Computed values

With MACE-MPA-0 (machine-learned potential), we obtain for CoNiSn2 in P-3m1, No. 164 a lowest Γ-point phonon frequency excluding acoustic modes (imaginary reported as negative) of 138.7 cm⁻¹. Calculations on SiSn in R-3m (+2% biaxial strain in the (11-20) plane) with TPSS yield a lowest Γ-point phonon frequency excluding acoustic modes (imaginary reported as negative) of 52.87 cm⁻¹.